compound & space group & system & method & theoretical bandgap [eV] \\
\hline
MgMnO$_3$ & Cmcm, no. 63 & in the MgVO$_3$ lattice & HSE06 hybrid DFT & 2.58 \\
TiTa$_4$Mo & F-43m, no. 216 & - & HSE06 hybrid DFT & 0.00 \\